Calculated properties

crystal & space group & functional & elastic stiffness c33 [GPa] & elastic stiffness c44 [GPa] & polycrystalline Poisson's ratio ν (Hill average) & isotropic aggregate VP [km/s] & vt (polycrystal) [km/s] & Debye temperature derived from elastic moduli [K] \\
\hline
CaRuBN & P4/nmm & DFT (PBEsol) & 295.7 & 57.50 & 0.336 & 6.562 & 3.265 & 467.8 \\
rhombohedral InPd4Sc2Y & R-3m, #166 & DFT (PBEsol) & 171.3 & 31.05 & 0.370 & 4.478 & 2.032 & 259.9 \\